Computed values

r2SCAN meta-GGA gives SrPt<sub>2</sub>GaAl (I-4m2) a bulk resistivity at room temperature of 12.7 micro-ohm cm. r2SCAN meta-GGA gives Ta<sub>2</sub>GeB (P6<sub>3</sub>/mmc) a bulk resistivity at room temperature of 20.9 micro-ohm cm. r2SCAN meta-GGA gives WRuNi<sub>2</sub> (P4/mmm) a bulk resistivity at room temperature of 20.0 micro-ohm cm. DFT (PBEsol) gives molybdenum monoarsenide (P-6m2) (-1% [0001] uniaxial strain) a bulk resistivity at room temperature of 13.2 micro-ohm cm. r2SCAN meta-GGA gives ordered Ta<sub>0.5</sub>Nb<sub>0.5</sub>Mo (Fm-3m) a bulk resistivity at room temperature of 4.6 micro-ohm cm. DFT (PBEsol) predicts that InZr3 (I4/mmm) has a bulk resistivity at room temperature of 46.6 micro-ohm cm. DFT (PBEsol) gives tetragonal HfWGe2Si2 (No. 99) a bulk resistivity at room temperature of 21.3 micro-ohm cm. In experiments on ScSi (Cmcm), the resistivity is 30 μΩ cm (293 K). DFT (PBEsol) predicts that scandium monosilicide (Pnma) has a bulk resistivity at room temperature of 18.6 micro-ohm cm. r2SCAN meta-GGA gives Sr<sub>3</sub>YAl<sub>8</sub> (P3m1) a bulk resistivity at room temperature of 30.7 micro-ohm cm. r2SCAN meta-GGA predicts that Ca2Pd (I4/mmm) has a bulk resistivity at room temperature of 9.1 micro-ohm cm. DFT (PBEsol) predicts that WPtCu (I4mm) has a bulk resistivity at room temperature of 13.1 micro-ohm cm. r2SCAN meta-GGA predicts that Ti4C2GeSn (P-6m2) has a bulk resistivity at room temperature of 20.6 micro-ohm cm. r2SCAN meta-GGA gives NiSnSb (R-3m) a bulk resistivity at room temperature of 18.5 micro-ohm cm. r2SCAN meta-GGA predicts that LaMgPtGe<sub>2</sub> (I-4m2) has a bulk resistivity at room temperature of 21.6 micro-ohm cm. DFT (PBEsol) predicts that Mo5As2P3 (P-6m2) (on the lattice of Ta5As2P3) has a bulk resistivity at room temperature of 18.6 micro-ohm cm. DFT (PBEsol) gives Hf3ZrN2S2 (P3m1) (on the lattice of Hf3ZrC2S2) a bulk resistivity at room temperature of 27.5 micro-ohm cm.